First-principles data

[DFT (LDA)] HfNiAuAl [No. 164] (remark: doubtful: it includes the strain energy of another functional's geometry): formation energy = -0.6 eV per atom
[r2SCAN+SOC] HfCuGa [No. 194]: computed band gap = 0.0 eV
[DFT-PBEsol] SrYO2Br [No. 107]: volume = 21 Å³ per atom
[DFT-PBEsol] Cr2CoB2 [No. 71]: formation energy = -0.5 eV per atom
[vdW-DF-cx] HfNbCSe [No. 187]: density of states within about 0.4 eV of the Fermi level = 0.357 states/eV per atom
[DFT-HSE06] BaSrFe2Co2P4 [No. 21], superlattice period 2 + 2: formation energy = -0.5 eV per atom
[DFT-r2SCAN] LaScAl2O6 [No. 123], superlattice period 2 + 2: density = 5.468 g/cm³, mean distance to the nearest neighbour = 1.988 Å, lattice constant a = 3.701 Å, lattice constant c = 14.80 Å, mean distance from La to its 12 nearest neighbours = 2.654 Å, mean distance from Sc to its 12 nearest neighbours = 2.580 Å
[mBEEF] NbC [No. 187]: density of states within about 0.4 eV of the Fermi level = 0.724 states/eV per atom
[DFT (LDA)] Sc3SiS2 [Immm]: density of states within about 0.4 eV of the Fermi level = 0.344 states/eV per atom
[MS-PBEl] Y6AsPTe4 [P21/m], 2 + 2 superlattice: density of states within about 0.4 eV of the Fermi level = 0.472 states/eV per atom
[DFT-PBEsol] Ca2Ga4SnGe [No. 65]: volume = 20 Å³ per atom
[SevenNet-l3i5 (machine-learned potential)] HfMn2Co2Zn [No. 115], superlattice period 2 + 2: bulk modulus = 136 GPa
[DFT-PBEsol] YZrCo2Al [Imm2]: density of states within about 0.4 eV of the Fermi level = 0.953 states/eV per atom
[DFT-r2SCAN] Sc2Ir4SnGe [No. 123], superlattice period 1 + 1: volume = 16 Å³ per atom
[DFT-r2SCAN] AlGaTeSSe [No. 9], superlattice period 1 + 1: hole mass (harmonic mean over directions) = 0.591 m_e
[SCAN] Zr2Nb2AlGa [P4mm], 1 + 1 superlattice: reflectance at 589 nm = 48.41 %, refractive index at 589 nm = 2.958, extinction coefficient at 589 nm = 2.696, refractive index at 193 nm = 1.775, extinction coefficient at 193 nm = 1.880